HSE run on Mg5SeS4 in R-3m finished: theoretical E_gap = 2.94 eV
r2SCAN+rVV10 run on scandium nickel telluride Sc7Ni2Te2 in No. 44 (remark: the magnetic order is undecided) finished: site magnetic moment (max.) = 0.09 μB, magnetic polarization J = 0.03 T, magnitude of the spin polarization at the Fermi level = 8 %, energy advantage of parallel spin alignment over the best alternative arrangement = 1 meV per magnetic atom
r²SCAN run on Zr5Sb3O (10-12) surface in No. 193 finished: workfunction = 3.63 eV
r²SCAN run on Ba4Sr2Lu3Bi3O18 in No. 8 finished: total magnetic moment per atom = 0.00 μB/atom
perturbation theory (r2SCAN) run on silver zinc indium sulfide AgZn2InS4 in No. 82, temperature: 900, bands: hse06, carriers: holes, doping: 19 finished: ε_inf specified in the AMSET settings = 6.0
Boltzmann equation in r2SCAN run on In5P3S3 in No. 25 finished: relative coherence contribution to the lattice thermal conductivity at 300 K (BTE, r2SCAN) = 1.01 %, lattice thermal conductivity anisotropy ratio κ_max/κ_min at 300 K (BTE, r2SCAN) = 2.52, lowest principal lattice thermal conductivity at 300 K from the phonon Boltzmann equation with r2SCAN force constants = 4.13 W m-1 K-1, average phonon broadening relative to mode frequency at 300 K from the BTE with the r2SCAN functional = 1.11 %, r2SCAN BTE lattice thermal conductivity at 300 K, averaged over x, y and z = 6.93 W m-1 K-1
r²SCAN run on Mg2TiO2(BO3) in No. 55 finished: total magnetic moment per atom = 0.00 μB/atom
r²SCAN run on ZrTiInN in P-3m1 (remark: without scattering by electrons; metallic, and in good metals electrons carry most of the heat; the lattice part leaves out scattering by electrons, so may be too high) finished: κL along a at 300 K (BTE, r2SCAN) = 17.70 W m-1 K-1, BTE-calculated b-direction phonon thermal conductivity κph at 300 K in r2SCAN = 17.70 W m-1 K-1, c-axis κ_lat at 300 K from first-principles Boltzmann transport (r²SCAN) = 6.40 W m-1 K-1, r2SCAN-BTE orientationally averaged lattice thermal conductivity at 300 K in the isotopically pure limit = 14.97 W m-1 K-1, highest principal lattice thermal conductivity (LTC) at 300 K from an r2SCAN phonon BTE calculation = 17.70 W m-1 K-1
Meep, on r2SCAN run on terbium zinc antimonide Tb5Zn2Sb in No. 140 finished: wire-grid PER at 365 nm = 21.5 dB, WGP transmission T (λ = 365 nm) = 65 %
GGA-PBEsol run on copper mercury selenide CuHg3Se4 in No. 121 finished: shear modulus of elasticity = 15 GPa, Young's modulus E = 41 GPa
TASK run on chalcopyrite copper gallium diselenide finished: theoretical min. direct gap minus Eg (TASK mGGA) = 0.00 eV
r²SCAN run on V3Ni7 in C2/m finished: total magnetic moment per atom = 0.00 μB/atom